Simulation summary

| Compound | Symmetry | Case | Functional | Volume [Å³ per atom] |
|---|---|---|---|---|
| Ni3PtSi2 | P-62m | spin polarisation off | DFT (r2SCAN) | 11.7 |